Computed values

1. dinickel silicide [P-62m], In incorporated on the Si sublattice (In_Si) (11-fold site), 1 out of 9: PET-OMAD-S (machine-learned potential) ΔE_sub 2.21 eV
2. TaNb2Mo3 [Cmmm], Mn incorporated on the Mo sublattice (Mn_Mo) (next to 4 Mo and 4 Nb), 1 out of 12: r²SCAN+rVV10 ΔE_sub 0.82 eV
3. niobium tetratelluride [C2/c], Hf incorporated on the Nb sublattice (Hf_Nb), 1 out of 6: hybrid DFT (HSE06) (remark: doubtful: it includes the strain energy of another functional's geometry) ΔE_sub -1.23 eV
4. trilead tetraoxide [Pbam], Ca incorporated on the Pb sublattice (Ca_Pb) (site 2 of 2), 1 out of 12: r²SCAN+rVV10 (remark: doubtful: it includes the strain energy of another functional's geometry) ΔE_sub -3.71 eV
5. Sr2PAt [R-3m], S incorporated on the P sublattice (S_P), 1 out of 7: mBEEF (remark: doubtful: it includes the strain energy of another functional's geometry) ΔE_sub -0.77 eV
6. LiBa4Sb3O12 [Im-3m], Y incorporated on the Ba sublattice (Y_Ba), 1 out of 8: MACE-MPA-0+D3(BJ) (machine-learned potential) ΔE_sub -0.69 eV
7. In6PAsSb4 [P1], Te incorporated on the Sb sublattice (Te_Sb) (site 3 of 4), 1 out of 8: DFT (PBEsol) (remark: doubtful) ΔE_sub -0.08 eV
8. ScFe4P2 [P4_2/mnm], Ru incorporated on the Fe sublattice (Ru_Fe), 1 out of 16: DFT (r2SCAN) ΔE_sub -0.08 eV
9. Hf2MnFeIr2Al2 [P-4m2], vanadium incorporated on the Mn sublattice, 1 out of 4: DFT (PBEsol) (remark: doubtful) ΔE_sub 0.23 eV
10. Ag5Cu2 [I4/mmm], Au incorporated on the Ag sublattice (Au_Ag) (site 3 of 3), 1 out of 25: r²SCAN+D4 (remark: doubtful: it includes the strain energy of another functional's geometry) ΔE_sub -0.26 eV
11. La2Pd6B [R-3m], P substituting for B, 1 in 4: OFR2 (remark: doubtful: it includes the strain energy of another functional's geometry) ΔE_sub -1.02 eV
12. In3NP2 [I-4m2], S substituting for P, 1 in 10: DFT (r2SCAN) ΔE_sub -0.62 eV
13. CeIrIn5 [P4/mmm], Sn incorporated on the In sublattice (Sn_In) (12-fold site), 1 out of 20: DFT (PBEsol) ΔE_sub -0.21 eV
14. chromium difluoride dioxide [P2_1/c], S incorporated on the O sublattice (S_O) (site 1 of 2), 1 out of 16: DFT (r2SCAN) (remark: doubtful: it includes the strain energy of another functional's geometry) ΔE_sub 2.10 eV
15. D022 tantalum trialuminide [I4/mmm], W incorporated on the Ta sublattice (W_Ta), 1 out of 9: DFT (r2SCAN) ΔE_sub 0.84 eV
16. LiNbO3-type lithium metatantalate, As incorporated on the Li sublattice (As_Li), 1 out of 8: LAK (remark: doubtful: it includes the strain energy of another functional's geometry) ΔE_sub 6.78 eV
17. β-Ti3Au, Ca incorporated on the Ti sublattice (Ca_Ti), 1 out of 24: PET-OMAD-S (machine-learned potential) ΔE_sub 1.88 eV
18. Fe2CoAl [Pmmm], Zn incorporated on the Al sublattice (Zn_Al), 1 out of 8: DFT (PBEsol) ΔE_sub 1.26 eV
19. gamma2-Mn5Al8 [R3m], Nb incorporated on the Mn sublattice (Nb_Mn) (next to 7 Al and 5 Mn), 1 out of 10: hybrid DFT (HSE06) (remark: doubtful: it includes the strain energy of another functional's geometry) ΔE_sub -1.07 eV
20. Ti2ZrMoC4 [R3m], Sc incorporated on the Zr sublattice (Sc_Zr), 1 out of 4: DFT (r2SCAN) ΔE_sub 0.13 eV
21. La3Au2Ag3 [P31m], Li incorporated on the Au sublattice (Li_Au), 1 out of 6: DFT (r2SCAN) ΔE_sub 1.91 eV
22. Cu3Au-type PtNi3, Mo incorporated on the Pt sublattice (Mo_Pt), 1 out of 8: DFT (r2SCAN) ΔE_sub 1.06 eV
23. K2TiNbO6 [P4mm], Bi substituting for Ti, 1 in 4: r²SCAN+rVV10 ΔE_sub 6.06 eV
24. rhombohedral dibismuth triselenide [R-3m], Lu incorporated on the Bi sublattice (Lu_Bi), 1 out of 14: SCAN+rVV10 (remark: doubtful: it includes the strain energy of another functional's geometry) ΔE_sub -4.12 eV
25. Mg2Zn3Ga4 [Fmmm], In substituting for Ga, 1 in 16: DFT (r2SCAN) ΔE_sub 0.08 eV
26. SrZn5 [P6/mmm], Ga incorporated on the Zn sublattice (Ga_Zn) (6-fold site), 1 out of 30: PET-OMat-S (machine-learned potential) ΔE_sub -0.01 eV
27. RhNiCu2Al4 [C2], Fe incorporated on the Ni sublattice (Fe_Ni), 1 out of 4: PET-OMat-S (machine-learned potential) ΔE_sub 0.53 eV
28. Cs2CaCd2Te4 [P-1], Sr incorporated on the Cs sublattice (Sr_Cs), 1 out of 8: DFT (r2SCAN) (remark: doubtful) ΔE_sub 0.74 eV
29. La6P5S [C2/m], Hf substituting for La (site 2 of 2), 1 in 18: SG4 (remark: doubtful: it includes the strain energy of another functional's geometry) ΔE_sub 1.19 eV
30. double perovskite barium indium tantalate, Lu incorporated on the Ba sublattice (Lu_Ba), 1 out of 8: SevenNet-l3i5+D3(BJ) (machine-learned potential) ΔE_sub 0.67 eV
31. Cu3AsS4 [I-42m], Ga substituting for As, 1 in 5: hybrid DFT (HSE06) ΔE_sub -0.65 eV
32. rubidium triiodide [Pnma], Ca incorporated on the Rb sublattice (Ca_Rb), 1 out of 8: optB88-vdW (remark: doubtful: it includes the strain energy of another functional's geometry) ΔE_sub -0.52 eV